Calculated properties

With PBEsol on r²SCAN geometries, we obtain for vacancy-mediated migration of Be in iridium oxide (P42/mnm, no. 136) (substitutional on the Ir site, paired with an Ir vacancy, chemical potentials limited by the elemental phases or spontaneous vacancy formation, competing compounds neglected) (remark: the same calculation in r2SCAN missed its lab check; a structure wasn't relaxed in its final electronic state; a lower path may be missing; diffusion in real samples may be far faster) an activation energy of diffusion with equilibrium vacancies, Ir-rich of 6.66 eV and an activation energy of diffusion with equilibrium vacancies, O-rich of 4.01 eV.
Calculations on vacancy-mediated migration of Bi in purple plague (Fm-3m, no. 225) (substitutional on the Al site, paired with an Al vacancy, chemical potentials limited by the elemental phases or spontaneous vacancy formation, competing compounds neglected) with optB86b-vdW on r²SCAN geometries (remark: the same calculation in r2SCAN missed its lab check; an upper bound; diffusion in real samples may be far faster) yield an activation energy of diffusion with equilibrium vacancies, Au-rich of 1.37 eV and an activation energy of diffusion with equilibrium vacancies, Al-rich of 2.03 eV.
Calculations on Si migration by the vacancy mechanism in Nb4N3 (I4/mmm) (on Nb's site, paired with a vacancy of Nb, rich limits set by the pure elements or spontaneous vacancies, ignoring other compounds) with optB86b-vdW on r²SCAN geometries (remark: the same calculation in r2SCAN missed its lab check; diffusion in real samples may be far faster) yield an activation energy of diffusion with equilibrium vacancies, Nb-rich of 5.21 eV and an activation energy of diffusion with equilibrium vacancies, N-rich of 3.20 eV.
Calculations on vacancy-mediated migration of Cd in diniobium nitride (P-31m, no. 162) (substitutional on the Nb site, paired with a Nb vacancy, chemical potentials limited by the elemental phases or spontaneous vacancy formation, competing compounds neglected) with optB86b-vdW on r²SCAN geometries (remark: the same calculation in r2SCAN missed its lab check; diffusion in real samples may be far faster) yield an activation energy of diffusion with equilibrium vacancies, Nb-rich of 6.07 eV and an activation energy of diffusion with equilibrium vacancies, N-rich of 4.49 eV.
With optB86b-vdW on r²SCAN geometries, we obtain for Hf migration by the vacancy mechanism in RuAl (Pm-3m) (on Al's site, paired with a vacancy of Al, rich limits set by the pure elements or spontaneous vacancies, ignoring other compounds) (remark: the same calculation in r2SCAN missed its lab check; a structure wasn't relaxed in its final electronic state; the vacancy wasn't relaxed in its final electronic state; diffusion in real samples may be far faster) an activation energy of diffusion with equilibrium vacancies, Ru-rich of 5.69 eV and an activation energy of diffusion with equilibrium vacancies, Al-rich of 6.94 eV.
With RPBE on r²SCAN geometries, we obtain for vacancy-mediated migration of Re in rhodium aluminide (Pm-3m, no. 221) (substitutional on the Rh site, paired with a Rh vacancy, chemical potentials limited by the elemental phases or spontaneous vacancy formation, competing compounds neglected) (remark: the same calculation in r2SCAN missed its lab check; diffusion in real samples may be far faster) an activation energy of diffusion with equilibrium vacancies, Rh-rich of 5.79 eV and an activation energy of diffusion with equilibrium vacancies, Al-rich of 4.21 eV.
Calculations on vacancy-mediated migration of Ru in trimolybdenum silicide (Pm-3n, no. 223) (substitutional on the Mo site, paired with a Mo vacancy, chemical potentials limited by the elemental phases or spontaneous vacancy formation, competing compounds neglected) with RPBE on r²SCAN geometries (remark: the same calculation in r2SCAN missed its lab check; an upper bound; diffusion in real samples may be far faster) yield an activation energy of diffusion with equilibrium vacancies, Mo-rich of 4.38 eV and an activation energy of diffusion with equilibrium vacancies, Si-rich of 3.97 eV.
With optB86b-vdW on r²SCAN geometries, we obtain for vacancy-mediated migration of Ir in niobium carbide (Fm-3m, no. 225) (substitutional on the Nb site, paired with a Nb vacancy, chemical potentials limited by the elemental phases or spontaneous vacancy formation, competing compounds neglected) (remark: the same calculation in r2SCAN missed its lab check; diffusion in real samples may be far faster) an activation energy of diffusion with equilibrium vacancies, Nb-rich of 7.44 eV and an activation energy of diffusion with equilibrium vacancies, C-rich of 7.32 eV.
With optB86b-vdW on r²SCAN geometries, we obtain for vacancy-mediated migration of Cd in titanium nitride (Fm-3m, no. 225) (substitutional on the Ti site, paired with a Ti vacancy, chemical potentials limited by the elemental phases or spontaneous vacancy formation, competing compounds neglected) (remark: the same calculation in r2SCAN missed its lab check; diffusion in real samples may be far faster) an activation energy of diffusion with equilibrium vacancies, Ti-rich of 6.04 eV and an activation energy of diffusion with equilibrium vacancies, N-rich of 3.52 eV.
With RPBE on r²SCAN geometries, we obtain for vacancy-mediated migration of In in iridium monosilicide (Pnma, no. 62) (Si-substitutional, in a pair with V_Si, axes chosen so that c > a > b, rich limits at Δμ_i = 0 or zero vacancy formation energy, whichever is reached first, without other compounds) (remark: the same calculation in r2SCAN missed its lab check; an upper bound; diffusion in real samples may be far faster) an activation energy of diffusion with equilibrium vacancies, Ir-rich of 2.87 eV and an activation energy of diffusion with equilibrium vacancies, Si-rich of 4.19 eV.
With PBEsol on r²SCAN geometries, we obtain for vacancy-mediated migration of Ir in nickel monosilicide (Pnma, no. 62) (Ni-substitutional, in a pair with V_Ni, axes chosen so that c > a > b, rich limits at Δμ_i = 0 or zero vacancy formation energy, whichever is reached first, without other compounds) (remark: the same calculation in r2SCAN missed its lab check; diffusion in real samples may be far faster) an activation energy of diffusion with equilibrium vacancies, Ni-rich of 4.80 eV and an activation energy of diffusion with equilibrium vacancies, Si-rich of 3.62 eV.
Calculations on vacancy-mediated migration of Cd in scandium trialuminide (Pm-3m, no. 221) (substitutional on the Al site, paired with an Al vacancy, chemical potentials limited by the elemental phases or spontaneous vacancy formation, competing compounds neglected) with r²SCAN (remark: this method missed its lab check; diffusion in real samples may be far faster) yield an activation energy of diffusion with equilibrium vacancies, Al-rich of 2.56 eV and an activation energy of diffusion with equilibrium vacancies, Sc-rich of 1.91 eV.
With optB86b-vdW on r²SCAN geometries, we obtain for vacancy-mediated migration of Ga in zirconium (P63/mmc, no. 194) (substitutional on the Zr site, paired with V_Zr) (remark: the same calculation in r2SCAN missed its lab check on differences between solutes) a diffusion activation energy at the equilibrium vacancy concentration of 3.02 eV and an activation energy of diffusion at a fixed vacancy concentration of 0.85 eV.
Calculations on vacancy-mediated migration of Ni in zirconium carbide (Fm-3m, no. 225) (substitutional on the C site, paired with a C vacancy, chemical potentials limited by the elemental phases or spontaneous vacancy formation, competing compounds neglected) with PBEsol on r²SCAN geometries (remark: the same calculation in r2SCAN missed its lab check; diffusion in real samples may be far faster) yield an activation energy of diffusion with equilibrium vacancies, Zr-rich of 2.42 eV and an activation energy of diffusion with equilibrium vacancies, C-rich of 3.39 eV.
With r²SCAN, we obtain for vacancy-mediated migration of vanadium in hafnium nitride (Fm-3m, no. 225) (substitutional on the Hf site, paired with a Hf vacancy, chemical potentials limited by the elemental phases or spontaneous vacancy formation, competing compounds neglected) (remark: this method missed its lab check; diffusion in real samples may be far faster) an activation energy of diffusion with equilibrium vacancies, Hf-rich of 4.89 eV and an activation energy of diffusion with equilibrium vacancies, N-rich of 4.01 eV.
Calculations on Ca migration by the vacancy mechanism in Nb (Im-3m) (on Nb's site, paired with a vacancy of Nb) with optB86b-vdW on r²SCAN geometries (remark: the same calculation in r2SCAN missed its lab check on differences between solutes) yield a diffusion activation energy at the equilibrium vacancy concentration of 2.76 eV and an activation energy of diffusion at a fixed vacancy concentration of -0.04 eV.